[r2SCAN+D3(BJ)-ATM+SOC] Mo4S5Se2Te (#6), 2D form, number of layers: 1: reciprocal of the direction-averaged inverse hole effective mass = 0.576 m₀
[r2SCAN] AgS2Y (#10): reciprocal of the direction-averaged inverse hole effective mass = 0.446 m₀
[r2SCAN] Al4In2N5As (P1) (remark: doubtful): reciprocal of the direction-averaged inverse hole effective mass = 0.763 m₀
[r2SCAN+rVV10] F5NiY (#15) (remark: not the ground state; doubtful): reciprocal of the direction-averaged inverse hole effective mass = 7.886 m₀
[LDA] Na2ZrCl6 (sodium zirconium chloride) (#148): reciprocal of the direction-averaged inverse hole effective mass = 1.186 m₀
[r2SCAN] AlGa2NP2 (#119): reciprocal of the direction-averaged inverse hole effective mass = 0.302 m₀
[r2SCAN] AsFr2Sb2 (#69): reciprocal of the direction-averaged inverse hole effective mass = 0.518 m₀, mixing enthalpy with respect to Fmmm Fr2Sb3 and Fmmm Fr2As3 = 18.72 meV atom⁻¹
[r2SCAN] HgMgSSe3Zn2 (#6): reciprocal of the direction-averaged inverse hole effective mass = 0.322 m₀
[HISS] Ga2Te5 (digallium pentatelluride) (#36) (remark: doubtful): reciprocal of the direction-averaged inverse hole effective mass = 0.450 m₀
[r2SCAN+SOC] SrLaAgSe3 (P21/m): reciprocal of the direction-averaged inverse hole effective mass = 0.540 m₀
[PBEsol] In2Ni4Sb2Ti3Zr (#5) (remark: doubtful): reciprocal of the direction-averaged inverse hole effective mass = 0.909 m₀
[PBEsol] CsRbLi2Br4 (Imm2) (remark: doubtful): reciprocal of the direction-averaged inverse hole effective mass = 1.129 m₀, Hill-averaged Poisson ratio = 0.310, polycrystalline shear wave velocity = 1.410 km s⁻¹, θD from the mean sound velocity = 148.1 K